Computed values

| crystal | space group | theory | shear modulus of elasticity [GPa] | elastic modulus (E) [GPa] |
|---|---|---|---|---|
| Ta41Si23 | P422 | r2SCAN meta-GGA | 140 | 349 |
| Li2Hf3N4 | Immm | r2SCAN meta-GGA | 125 | 306 |
| triclinic Nb₂₀AlGdLi₂O₃₂ | #1 | r2SCAN meta-GGA | 57 | 145 |
| monoclinic lithium bicarbonate (LiHCO₃) | #14 | r²SCAN+rVV10 | 33 | 82 |
| tetragonal Sn₂W₅Ta₆ | #123 | r2SCAN meta-GGA | 60 | 162 |
| monoclinic Al₃Co₇ | #12 | r2SCAN meta-GGA | 108 | 270 |
| Sr16Co7PtMo8O48 | P-1 | r²SCAN+U | 42 | 113 |
| tetragonal Pd₅TaTe₂ | #139 | r2SCAN meta-GGA | 36 | 85 |